- SnZnO2 (C2/m, #12): rev-vdW-DF2 volume 15 Å³/atom
- Mn2AsCl (P4mm): HSEsol largest local spin magnetic moment μ_spin 4.164 Bohr magnetons
- ZrTaGe2Si2 (C2, #5): PBEsol formation energy -0.5 eV/atom
- Mg3ZnO4 (Pm-3m): PBEsol (remark: without LO-TO splitting) highest phonon wavenumber at q = 0 (without LO–TO splitting) 517 cm-1
- InGa2AlO6 (R3), -3% uniaxial strain along [1-100]: HSE06@PBE theoretical minimum direct energy gap 4.168 eV
- CrMnPBi (P3m1): PBEsol volume 17 Å³/atom
- Hg-1223 (HgBa2Ca2Cu3O8), +2.4% uniaxial strain along [100], other dimensions held: PBEsol ΔE vs. the undeformed cell 4.734 meV per atom, uniaxial normal stress (compression negative) 4.554 GPa
- In5TlBi6 (P-4m2, #115): LDA volume 29 Å³/atom
- BiPSe4 (Cmcm, #63): HSE06 theoretical minimum direct energy gap 1.167 eV
- LiZr4N4Cl4 (R-3m, #166), +1.5% biaxial strain in the (0001) plane: PBE+D3(BJ) volume 17 Å³/atom
- Pt2Ni2GeSi3 (Pm): MS2 density of electronic states g(E) within roughly 0.2 eV on either side of the Fermi level 0.234 states/eV per atom
- ZrP2S6 (Fdd2), -1.2% biaxial strain in the (100) plane: PBEsol directionally averaged hole effective mass (harmonic mean) 1.501 m_e, ΔE vs. the undeformed cell 0.964 meV per atom, mean in-plane stress σ_∥ (positive = tensile) -0.435 GPa